First-principles data

r2SCAN+rVV10 gives Ba2 Hg1 Na2 Po2 Te1 in No. 166 a V/N of 36.1 Å³ per atom.
r2SCAN predicts that the (13-2) surface of AgAu2Sc2InO6 in C2/m has an ionization potential of 5.30 eV.
HSE06 predicts that Ba2 Fe1 O6 Ta1 in No. 225 has a max. atomic moment of 4.09 μB, a net magnetization of 0.00 T and an energy of the lowest non-ferromagnetic order relative to the ferromagnetic state of -17 meV per magnetic atom.
HSE06 predicts that CaMgCd2S4 in Pc has a calculated band gap of 3.34 eV.
r2SCAN gives Co4 Ge1 Mn4 Ni4 Si3 in No. 99 a theoretical density of 7.74 g/cc, an energy relative to the most stable decomposition products of 22 meV per atom, a cohesive energy E<sub>c</sub> of 4.71 eV/atom and a density of states at the Fermi level of 0.31 per eV per atom.
r2SCAN+rVV10 gives Bi1 Pb1 in No. 63 a theoretical density of 10.52 g/cc, an energy relative to the most stable decomposition products of 55 meV per atom, a cohesive energy E<sub>c</sub> of 2.77 eV/atom and a density of states at the Fermi level of 0.55 per eV per atom.
r2SCAN+rVV10 predicts that ordered W<sub>0.5</sub>Mo<sub>0.5</sub>O<sub>3</sub> in No. 11 has a ΔH<sub>f</sub> of -2.16 eV/atom.
r2SCAN, against HSE06's band edges predicts that Sb on the Te site in ordered SiTe<sub>1.5</sub>Se<sub>0.5</sub> in No. 82 has an E<sub>C</sub> − E<sub>D</sub> of 2.01 eV, an acceptor ionization energy of 1.75 eV, an energy separation between the deepest defect level and the nearest band edge of 0.69 eV, an acceptor-related emission peak energy of 1.42 eV and a classical capture barrier height in the configuration coordinate diagram of 1.51 eV.
r2SCAN gives the (210) surface of As2 Th1 in No. 62 a r2SCAN-calculated energy of nondissociative adsorption of NH<sub>3</sub> of -1.10 eV.
r2SCAN predicts that the (110) surface of Heusler Co<sub>2</sub>HfGa (remark: on (110), next to Co and Hf) has an E<sub>ads</sub>(dissociated NH<sub>3</sub>, adjacent fragments, r2SCAN) of -1.97 eV.
r2SCAN gives the (0001) surface of Al2 Fe4 Ti1 W1 in No. 160 an E<sub>surf</sub> of 2.40 J/m^2.
r2SCAN predicts that Al2 Ga2 Ni8 Zn5 Zr1 in No. 38 has a calculated band gap of 0.00 eV.
r2SCAN+rVV10 predicts that Ba2 F1 P1 in No. 166 has a ΔH<sub>f</sub> of -2.27 eV/atom.
r2SCAN gives the (010) surface of wolframite InTaO<sub>4</sub> an E<sub>surf</sub> of 0.97 J/m^2.
r2SCAN gives Ag3 O4 Ta1 in No. 15 a shear modulus of elasticity of 17 GPa and an E-modulus of 48 GPa.
r2SCAN+rVV10 gives O14 Ta3 Tl3 Zn2 in No. 166 a theoretical density of 9.20 g/cc, an energy relative to the most stable decomposition products of 61 meV per atom and a cohesive energy E<sub>c</sub> of 5.47 eV/atom.
r2SCAN+rVV10 predicts that Cd1 Cs1 P1 Se2 Th1 in No. 36 has a theoretical density of 5.71 g/cc and a cohesive energy E<sub>c</sub> of 4.21 eV/atom.
r2SCAN gives Ti5PtB8 in Pmmm (element: Pt) an E<sub>surf</sub> for the lowest-energy termination of the most easily formed face of 2.56 J/m^2.
r2SCAN gives MoO2 in I4/m a ΔH<sub>f</sub> of -2.01 eV/atom. In experiments on MoO2 (P21/c), the formation enthalpy is -140 kcal/mol, or -2.02 eV/atom.
r2SCAN, harmonic predicts that Cl2 Li4 O1 in No. 139 has a r2SCAN wavenumber of the lowest Γ-point optical phonon (negative when imaginary) of 125 cm-1, a largest vibrational wavenumber at the Brillouin-zone centre (r2SCAN, LO shift omitted) of 600 cm-1, a lowest wavenumber of the cell-doubling phonons calculated with r2SCAN (negative if imaginary) of -69 cm-1, a frequency of the most unstable phonon mode from r2SCAN (negative, or 0 if all modes are stable) of -69 cm-1 and a r²SCAN maximum phonon frequency ω<sub>max</sub> of 671 cm-1.
r2SCAN+rVV10 predicts that As1 Mo4 Se23 Ta8 in No. 8 (remark: the magnetic order is undecided) has a max. atomic moment of 0.09 μB and an absolute DOS spin polarization at E<sub>F</sub> of 46 %.
r2SCAN gives the (0001) surface of C2 Pt2 Ti3 in No. 164 an E<sub>surf</sub> of 0.97 J/m^2.
r2SCAN predicts that Cs2 P2 Si1 in No. 72 has a calculated band gap of 1.62 eV.
r2SCAN+rVV10 predicts that BiInS3 in P21/m has a theoretical density of 5.62 g/cc, an energy relative to the most stable decomposition products of 29 meV per atom and a cohesive energy E<sub>c</sub> of 3.46 eV/atom.
spin-polarised G₀W₀@HSE06 predicts that B2 Cr1 O6 Zn1 in No. 148 (start: HSE06) has a separation between the conduction band edge and the lowest unoccupied d level in G₀W₀ starting from HSE06 of 0.00 eV.
HSEsol gives Cu2 Ga2 Mo1 O16 W3 in No. 1 a V/N of 10.6 Å³ per atom.
r2SCAN gives C1 Mg1 Sc2 in No. 129 a bulk modulus B of 71 GPa.
the study of adsorption in HSE06 (starting from r2SCAN's structures) gives the (001) surface of Pt8 Rh2 Si5 in No. 139 a H adsorption energy (HSE06) of -0.38 eV and a HSE06 adsorption energy of H relative to that of S of 0.10 eV.
an optimally tuned hybrid (PBE-based) gives zinc-blende GaAs in No. 216 a tuned percentage of short-range HF exchange of 25.3 % and a spread of the Wannier function used for tuning of 3.67 Å².
HSEsol gives O4 S1 Sr1 in No. 14 a calculated band gap of 8.08 eV.
r2SCAN+rVV10 gives In2SeS in Pmn21 a theoretical density of 5.60 g/cc, an energy relative to the most stable decomposition products of 15 meV per atom and a cohesive energy E<sub>c</sub> of 3.42 eV/atom.
r2SCAN predicts that the (1-11) surface of Bi1 K1 Na11 Nb3 O16 in No. 1 has an E<sub>surf</sub> of 0.46 J/m^2.